DFT results

formula, symmetry, system, functional, remark, result, measured
MgI₂, -, 2D slab, r²SCAN, -, lowest optical phonon at the zone centre (negative if imaginary) 62.26 cm⁻¹, -
Ti₃YLa₂O₉, "P3̄m1, no. 164", -, SCAN, -, density of states within about 0.4 eV of the Fermi level 0.411 states/eV per atom, -
LaFe5, P6/mmm, -, PBEsol, -, formation energy 0.1 eV per atom, -
θ-Ga₂Cu, -, -, PBE, -, lattice constant a 2.857 Å; lattice constant c 5.870 Å; density 7.034 g/cm³; mean distance to the nearest neighbour 2.564 Å, "a = 2.83, c = 5.839 Å (θ, tetragonal)"
ordered Mg₀.₇₅Zn₀.₂₅O, "Cmmm, no. 65", (001) in-plane biaxial strain of -1%, HSE06@PBE, -, calculated smallest direct gap 5.472 eV, -
ordered In₀.₂₅Al₀.₇₅As, "Amm2, no. 38", -, r²SCAN, -, calculated smallest direct gap 1.636 eV, -
Ga₂S₂Te, "I4₁md, no. 109", (001) in-plane biaxial strain of +0.8%, PBEsol, doubtful, hole mass (harmonic mean over directions) 0.501 m_e, -
Ta₃HfN₄, "P6̄m2, no. 187", -, SCAN, -, density of states within about 0.2 eV of the Fermi level 0.193 states/eV per atom, -